DFT results

## Ca9Pb3O2 (P-3m1)
HSE results
computed energy band gap: 0.63 eV

## Hf3Se2 (P63/mmc)
r2SCAN+D4 results
computed energy band gap: 0.00 eV

## ordered Mg0.75Zn0.25Se (Pmn2_1)
HSE results
computed energy band gap: 3.31 eV

## TlNdTe2 (R-3m)
DD-RSH-CAM results
remark: 4f levels left out
computed energy band gap: 0.93 eV